hybrid DFT (HSE06) predicts that Ta2NbWRu2 [Cmmm] has a lowest optical phonon frequency at Γ (imaginary shown as negative) of 100.8 cm^-1.
DFT (r2SCAN) predicts that CdO [R3m] (-1% uniaxial strain along [0001]) has a lowest optical phonon frequency at Γ (imaginary shown as negative) of 45.88 cm^-1.
DFT-PBEsol predicts that tetragonal ordered Sc$_{0.25}$In$_{0.25}$Al$_{0.5}$N [P$\bar{4}$m2, #115] (pressurized to 10 GPa) has a lowest optical phonon frequency at Γ (imaginary shown as negative) of 110.4 cm^-1, an average κ$_L$ at room temperature of 58.75 W/mK, a phonon thermal conductivity κ$_{ph}$ in the plane normal to c at room temperature of 78.30 W/mK, a κ$_L$ along the c axis at room temperature of 19.64 W/mK and an average κ$_L$ at room temperature (isotopically pure) of 58.95 W/mK.
DFT (r2SCAN) gives trigonal KLiZrF$_6$ [P312, #149] a lowest optical phonon frequency at Γ (imaginary shown as negative) of 88.72 cm^-1, an average high-frequency dielectric constant of 1.954, an orientationally averaged refractive index in the long-wavelength limit of 1.398 and a signed birefringence (n$_ε$ − n$_ω$) of -0.029.
DFT (r2SCAN) predicts that Ga2AlN2P [P3m1] has a lowest optical phonon frequency at Γ (imaginary shown as negative) of 59.73 cm^-1.
PET-OMat-S+D3(BJ) (machine-learned potential) gives LaScIn2N4 [C2/m] a lowest optical phonon frequency at Γ (imaginary shown as negative) of 91.47 cm^-1.
MACE-MPA-0 (machine-learned potential) predicts that hexagonal Nb$_3$CoAl$_3$Ge$_2$ [P$\bar{6}$2m, #189] has a lowest optical phonon frequency at Γ (imaginary shown as negative) of 92.33 cm^-1.
DFT-PBEsol gives rhombohedral ordered GaP$_{0.4}$As$_{0.2}$Sb$_{0.4}$ [R3m, #160] a lowest optical phonon frequency at Γ (imaginary shown as negative) of 35.28 cm^-1, an average κ$_L$ at room temperature of 16.12 W/mK, a phonon thermal conductivity κ$_{ph}$ in the plane normal to c at room temperature of 18.63 W/mK, a κ$_L$ along the c axis at room temperature of 11.09 W/mK and an average κ$_L$ at room temperature (isotopically pure) of 16.43 W/mK.
DFT (r2SCAN) predicts that monoclinic V$_3$GaO$_8$ [Cm, #8] (under uniaxial strain of -3.6% in the [010] direction, other dimensions fixed) has a lowest optical phonon frequency at Γ (imaginary shown as negative) of 125.8 cm^-1.
DFT-PBEsol predicts that silicon-III (+1.5% equibiaxial strain in (110), other strain components zero) has a lowest optical phonon frequency at Γ (imaginary shown as negative) of 152.2 cm^-1.
DFT (r2SCAN) predicts that monoclinic ordered Zn$_{0.5}$Cd$_{0.5}$Se$_{0.75}$Te$_{0.25}$ [Pm, #6] has a lowest optical phonon frequency at Γ (imaginary shown as negative) of 26.34 cm^-1.
r2SCAN+D3(BJ) gives tetragonal YNbO4 [I41/a] (+1.5% uniaxial strain along [001]) a lowest optical phonon frequency at Γ (imaginary shown as negative) of 105.1 cm^-1, an average high-frequency dielectric constant of 4.412, an orientationally averaged refractive index in the long-wavelength limit of 2.101 and a signed birefringence (n$_ε$ − n$_ω$) of -0.059.
EAM (force field) predicts that tetragonal Ti$_2$Ni [I4/mmm, #139] (+2.4% equibiaxial strain in (001), other strain components zero) has a lowest optical phonon frequency at Γ (imaginary shown as negative) of 194.0 cm^-1.
DFT (r2SCAN) gives trigonal Ba$_3$Bi$_2$ [P$\bar{3}$m1, #164] a lowest optical phonon frequency at Γ (imaginary shown as negative) of 49.31 cm^-1, an average κ$_L$ at room temperature of 0.775 W/mK, a phonon thermal conductivity κ$_{ph}$ in the plane normal to c at room temperature of 0.763 W/mK, a κ$_L$ along the c axis at room temperature of 0.800 W/mK and an average κ$_L$ at room temperature (isotopically pure) of 0.776 W/mK.
hybrid DFT (HSE06) gives monoclinic AlBiO$_3$ [C2/m, #12] (+1% biaxial strain parallel to (001)) a lowest optical phonon frequency at Γ (imaginary shown as negative) of 69.63 cm^-1.
DFT-PBEsol gives tetragonal CaAuGaAl$_2$ [I4mm, #107] a lowest optical phonon frequency at Γ (imaginary shown as negative) of 94.15 cm^-1, a phonon contribution to the basal-plane electrical resistivity at room temperature of 11.22 micro-ohm cm, a c-axis electron-phonon resistivity at room temperature of 11.13 micro-ohm cm, an electron-phonon coupling parameter of 0.296 and an electronic mean free path ℓ at room temperature of 13.23 nm.